Calculations on Ag2SiF8 (space group C2/m, monoclinic) with DFT-r2SCAN yield a hole mass (along b) of 1.8 m_e and a hole mass (along c) of 2.4 m_e.
Calculations on K2LaBiO4 (space group P2/m, monoclinic) with DFT-r2SCAN yield a hole mass (at 2° from a) of 0.59 m_e, a hole mass (along b) of 1.9 m_e and a hole mass (at 2° from the normal to the ab plane) of 6.9 m_e.
With DFT-r2SCAN, we obtain for WRu5Si4 (space group P4/mmm, tetragonal) an elastic constant (C11) of 559 GPa, an elastic constant (C12) of 144 GPa, an elastic constant (C13) of 181 GPa, an elastic constant (C33) of 511 GPa, an elastic constant (C44) of 92.6 GPa and an elastic constant (C66) of 105 GPa.
With DFT-r2SCAN, we obtain for BiSc6Se2S3 (space group C2/m, monoclinic) an interband ε2 (0.5 eV) of 58, an interband ε2 (0.75 eV) of 24, an interband ε2 (1 eV) of 11, an interband ε2 (1.25 eV) of 12, an interband ε2 (1.5 eV) of 16 and an interband ε2 (2 eV) of 9.5.
Calculations on CdICl (space group P21/m) with r2SCAN+rVV10 shifted to the HSE06 gap yield a refractive index at 589 nm (at 24° from a) of 2.08, a refractive index at 589 nm (at 29° from c) of 2.11 and a refractive index at 589 nm (along b) of 2.14.
Calculations on K3MnIn3Br8 (space group R-3m) with r2SCAN+U+rVV10 yield a nearest neighbours (Mn–Br) of 2.74 Å, a nearest neighbours (K–Br) of 3.22 Å and a nearest neighbours (In–Br) of 3.27 Å.
With DFT-r2SCAN, we obtain for Mg30CdZnO32 (space group P4/mmm) a bulk over shear modulus of 1.31, a longitudinal sound speed of 9.28 km/s, a transverse sound speed of 5.71 km/s, a mean sound speed of 6.30 km/s, a Debye temperature of 887 K and a minimum lattice thermal conductivity of 2.6 W/(m K).
Calculations on Mg2CoWO6 (space group R3, rhombohedral) with r2SCAN+U yield a net magnetic moment of 0.00 μB per atom.